{"compound": "Sc4GeAlC2", "space_group": "P-6m2", "system": "+3% uniaxial strain along [0001], other dimensions held", "method": "PET-OMat-S (machine-learned potential)", "strain energy per atom [meV per atom]": 8.879, "applied uniaxial stress (σ > 0 for tension) [GPa]": 5.396}
{"compound": "Ti2W3CN4", "space_group": "P3m1", "system": "-0.5% biaxial strain in the (0001) plane", "method": "PET-MAD-S 1.6 (machine-learned potential)", "strain energy per atom [meV per atom]": 0.943, "mean biaxial stress (tension positive) [GPa]": -3.012}
{"compound": "In2GeSiO7", "space_group": "Cm", "system": "+1.5% biaxial strain in the (100) plane", "method": "DFT (PBE)", "strain energy per atom [meV per atom]": 3.348, "mean biaxial stress (tension positive) [GPa]": 2.712}
{"compound": "W8CoNiSi2", "space_group": "P422", "system": "-1.5% biaxial strain in the (001) plane", "method": "MACE-MPA-0 (machine-learned potential)", "strain energy per atom [meV per atom]": 10.60, "mean biaxial stress (tension positive) [GPa]": -8.133}
{"compound": "HfO2", "space_group": "Pca21", "system": "-0.75% biaxial strain in the (001) plane", "method": "PET-OMAD-S (machine-learned potential)", "strain energy per atom [meV per atom]": 1.846, "mean biaxial stress (tension positive) [GPa]": -3.642}
{"compound": "SiGe7", "space_group": "Cm", "system": "+2% biaxial strain in the (010) plane", "method": "r2SCAN meta-GGA", "strain energy per atom [meV per atom]": 9.326, "mean biaxial stress (tension positive) [GPa]": 3.441}
{"compound": "Al3As2Sb", "space_group": "Cm", "system": "+2% biaxial strain in the (001) plane", "method": "r2SCAN meta-GGA", "strain energy per atom [meV per atom]": 7.516, "mean biaxial stress (tension positive) [GPa]": 2.371}
{"compound": "ZrWGe4", "space_group": "P2", "system": "+1% biaxial strain in the (001) plane", "method": "PET-MAD-S 1.6 (machine-learned potential)", "strain energy per atom [meV per atom]": 3.141, "mean biaxial stress (tension positive) [GPa]": 3.000}
{"compound": "In2PAs", "space_group": "Pmn21", "system": "+2.25% shear strain between [010] and [001]", "method": "r2SCAN meta-GGA", "strain energy per atom [meV per atom]": 1.105, "stress in shear [GPa]": 0.581}
{"compound": "BiSb3SeTe5", "space_group": "Cm", "system": "+1.2% biaxial strain in the (100) plane", "method": "PBE+D3(BJ)", "strain energy per atom [meV per atom]": 1.903, "mean biaxial stress (tension positive) [GPa]": 0.818}
{"compound": "WMoSe4", "space_group": "P-3m1", "system": "-0.5% uniaxial strain along [11-20]", "method": "PBE+D3(BJ)", "strain energy per atom [meV per atom]": 0.309, "applied uniaxial stress (σ > 0 for tension) [GPa]": -0.938}
{"compound": "GeSi4", "space_group": "C2/m", "system": "+2% uniaxial strain along [010]", "method": "SevenNet-l3i5 (machine-learned potential)", "strain energy per atom [meV per atom]": 3.099, "applied uniaxial stress (σ > 0 for tension) [GPa]": 2.357}
{"compound": "Sr3ZrTiRuO9", "space_group": "P3m1", "system": "-2.4% uniaxial strain along [0001]", "method": "MACE-MPA-0 (machine-learned potential)", "strain energy per atom [meV per atom]": 4.022, "applied uniaxial stress (σ > 0 for tension) [GPa]": -4.113}
{"compound": "TlAlH4", "space_group": "I4/mcm", "system": "+3% biaxial strain in the (001) plane", "method": "DFT (PBE)", "strain energy per atom [meV per atom]": 3.697, "mean biaxial stress (tension positive) [GPa]": 1.589}
{"compound": "MgZrO3", "space_group": "Cm", "system": "-3.6% biaxial strain in the (001) plane", "method": "rigid-ion Morse (force field)", "strain energy per atom [meV per atom]": 28.02, "mean biaxial stress (tension positive) [GPa]": -10.56}
{"compound": "Sn2GeSi", "space_group": "P-4m2", "system": "-1.5% biaxial strain in the (001) plane, other dimensions held", "method": "GFN1-xTB (tight binding)", "strain energy per atom [meV per atom]": 5.767, "mean biaxial stress (tension positive) [GPa]": -2.281}
{"compound": "α-Si3N4", "space_group": "P31c", "system": "-1.2% biaxial strain in the (0001) plane", "method": "GFN1-xTB (tight binding)", "strain energy per atom [meV per atom]": 3.639, "mean biaxial stress (tension positive) [GPa]": -4.265}
{"compound": "rock-salt SnTe", "space_group": "Fm-3m", "system": "+2% biaxial strain in the (001) plane", "method": "LAK", "strain energy per atom [meV per atom]": 9.063, "mean biaxial stress (tension positive) [GPa]": 1.810}
{"compound": "SiO2", "space_group": "C2", "system": "+1.5% biaxial strain in the (001) plane", "method": "PET-OMat-S+D3(BJ) (machine-learned potential)", "strain energy per atom [meV per atom]": 2.704, "mean biaxial stress (tension positive) [GPa]": 1.686}
{"compound": "VTiCN", "space_group": "R3m", "system": "+1% uniaxial strain along [1-100]", "method": "GFN1-xTB (tight binding)", "strain energy per atom [meV per atom]": 0.992, "applied uniaxial stress (σ > 0 for tension) [GPa]": 2.976}
{"compound": "Ga6P2As3Sb", "space_group": "Cm", "system": "+4.5% shear strain between [100] and [010]", "method": "GFN1-xTB (tight binding)", "strain energy per atom [meV per atom]": 3.977, "stress in shear [GPa]": 1.169}
{"compound": "LiMg14SbO16", "space_group": "P4/mmm", "system": "-1.5% biaxial strain in the (110) plane", "method": "DFT (PBEsol)", "strain energy per atom [meV per atom]": 5.111, "mean biaxial stress (tension positive) [GPa]": -5.370}
{"compound": "Mg2CrMoO8", "space_group": "Amm2", "system": "-0.75% uniaxial strain along [100]", "method": "PET-OMat-S (machine-learned potential)", "strain energy per atom [meV per atom]": 0.172, "applied uniaxial stress (σ > 0 for tension) [GPa]": -0.570}
{"compound": "RuCo3Si4", "space_group": "R3", "system": "+2% biaxial strain in the (0001) plane", "method": "MACE-MPA-0 (machine-learned potential)", "strain energy per atom [meV per atom]": 10.97, "mean biaxial stress (tension positive) [GPa]": 7.432}
{"compound": "K3TaNb2O9", "space_group": "Amm2", "system": "+4.5% biaxial strain in the (100) plane, other dimensions held", "method": "DFT (PBEsol)", "strain energy per atom [meV per atom]": 33.77, "mean biaxial stress (tension positive) [GPa]": 7.721}
{"compound": "Janus SnSSe", "space_group": "P3m1", "system": "+2.4% biaxial strain in the (0001) plane, other dimensions held", "method": "PBE+D3(BJ)", "strain energy per atom [meV per atom]": 11.71, "mean biaxial stress (tension positive) [GPa]": 3.079}
{"compound": "monoclinic InGaO3", "space_group": "C2/m", "system": "-0.8% biaxial strain in the (001) plane", "method": "PET-OMAD-S (machine-learned potential)", "strain energy per atom [meV per atom]": 1.368, "mean biaxial stress (tension positive) [GPa]": -2.277}
{"compound": "NiFe", "space_group": "R-3m", "system": "+1.5% biaxial strain in the (0001) plane, other dimensions held", "method": "DFT (PBEsol)", "remark": "doubtful", "strain energy per atom [meV per atom]": 6.479}
{"compound": "WTe2", "system": "nanosheet, +4% uniaxial strain in its plane, at right angles to a shortest lattice vector", "method": "MACE-MPA-0 (machine-learned potential)", "strain energy per atom [meV per atom]": 15.62, "uniaxial stress (tension positive) [N/m]": 3.371}
{"compound": "BaSrTi2O6", "space_group": "Fm-3m", "system": "-0.75% uniaxial strain along [111]", "method": "DFT (PBEsol)", "strain energy per atom [meV per atom]": 0.666, "applied uniaxial stress (σ > 0 for tension) [GPa]": -2.245}
{"compound": "SnGe9Si6", "space_group": "P3m1", "system": "+1% uniaxial strain along [0001], other dimensions held", "method": "GFN1-xTB (tight binding)", "strain energy per atom [meV per atom]": 1.034, "applied uniaxial stress (σ > 0 for tension) [GPa]": 1.367}
{"compound": "Ta5Nb2Ru7", "space_group": "P4/mmm", "system": "+1.5% biaxial strain in the (001) plane", "method": "MACE-MPA-0 (machine-learned potential)", "strain energy per atom [meV per atom]": 6.555, "mean biaxial stress (tension positive) [GPa]": 4.041}